{"compound": "LiAg2Ge", "space_group": "Fm-3m", "method": "DFT-PBEsol", "calculated energy band gap [eV]": 0.00}
{"compound": "LaLuGeI2", "system": "nanosheet, 180°-twisted bilayer, I-on-Ge stacking", "method": "DFT-HSE06", "remark": "doubtful: the run may have ended in a false, metastable or unconverged electronic or spin state", "calculated lowest direct bandgap [eV]": 0.553}